{"formula": "Cs6BiSbS6", "sg": "R3m", "xc": "PET-OMAD-S (machine-learned potential)", "cell volume per atom [Å^3/atom]": 36.2}
{"formula": "LaP", "sg": "Pm-3m", "xc": "r²SCAN", "calculated band-gap energy [eV]": 0.00}
{"formula": "Pt3Ni4Ge4", "sg": "P3m1", "xc": "MACE-MPA-0 (machine-learned potential)", "cell volume per atom [Å^3/atom]": 14.5}
{"formula": "Co6Zn2CdSi3", "sg": "Cmmm", "xc": "r²SCAN", "cell volume per atom [Å^3/atom]": 11.4}
{"formula": "CsMg2I5", "sg": "C2", "xc": "HSE", "average electron effective mass [m_e]": 0.34}
{"formula": "Ti4Si2SnPb", "sg": "P2/m", "xc": "HSE", "θD from elastic constants [K]": 265.6}
{"formula": "Y2BiS", "sg": "Fd-3m", "xc": "r²SCAN", "electronic density of states near the Fermi level (within about 0.4 eV) [states/eV per atom]": 0.348}
{"formula": "Ru4Cu", "sg": "I4/m", "case": "shear strain of +5.4% between the [100] and [001] directions", "xc": "GGA-PBEsol", "electronic density of states near the Fermi level (within about 0.2 eV) [states/eV per atom]": 1.209, "energy difference ΔE with respect to the unstrained lattice [meV per atom]": 21.33, "stress in shear [GPa]": 9.589}
{"formula": "Sr2FeCuO4", "sg": "C2/m", "case": "at 4.5 GPa", "xc": "HSE", "cell length a [Å]": 15.49, "lattice parameter b [Å]": 3.497, "cell parameter along the c axis [Å]": 8.439, "density ρ [g/cc]": 5.214, "average nearest-neighbour interatomic distance [Å]": 1.965, "shortest O nearest-neighbour distance [Å]": 1.788}
{"formula": "C9H3I2NO2S", "sg": "C2/c", "xc": "r²SCAN+D3(BJ)", "remark": "doubtful", "average electron effective mass [m_e]": 5.12}
{"formula": "HfZr7C4O", "sg": "R3m", "xc": "r²SCAN", "density ρ [g/cc]": 7.193, "average nearest-neighbour interatomic distance [Å]": 2.287, "cell length a [Å]": 6.624, "cell parameter along the c axis [Å]": 16.06, "⟨d⟩ from the O site to its 6 NNs [Å]": 2.355}
{"formula": "CrB-type NbB", "sg": "Cmcm", "case": "+3% biaxial strain in the (010) plane, other dimensions held", "xc": "r²SCAN", "electronic density of states near the Fermi level (within about 0.2 eV) [states/eV per atom]": 0.233, "mean Fermi velocity ⟨vF⟩ [10⁵ m/s]": 5.635, "energy difference ΔE with respect to the unstrained lattice [meV per atom]": 40.87, "mean biaxial stress (tension positive) [GPa]": 18.01}
{"formula": "BaSrAl4Te4Se4", "sg": "C222", "xc": "HSE", "density ρ [g/cc]": 4.323, "average nearest-neighbour interatomic distance [Å]": 2.609, "cell length a [Å]": 6.509, "lattice parameter b [Å]": 11.69, "cell parameter along the c axis [Å]": 11.71, "⟨d⟩ from the Te site to its 2 NNs [Å]": 2.629}
{"formula": "Hf5Cd4Al", "sg": "P4/mmm", "case": "+1.5% biaxial strain in the (001) plane", "xc": "HSE", "electronic density of states near the Fermi level (within about 0.2 eV) [states/eV per atom]": 0.735, "mean biaxial stress (tension positive) [GPa]": 0.909}
{"formula": "Ca2LaInSi", "sg": "I4mm", "xc": "GGA-PBEsol", "electronic density of states near the Fermi level (within about 0.2 eV) [states/eV per atom]": 1.017}
{"formula": "Co2AlGa2", "sg": "P-3m1", "case": "cell parameters taken from Co2AlSi2", "xc": "GGA-PBEsol", "elastic modulus C33 [GPa]": 560.4, "elastic modulus C44 [GPa]": 70.42, "polycrystalline Poisson's ratio ν (Hill average)": 0.319, "polycrystalline longitudinal sound velocity [km/s]": 6.767, "speed of sound (shear waves, polycrystal) [km/s]": 3.488, "θD from elastic constants [K]": 507.4}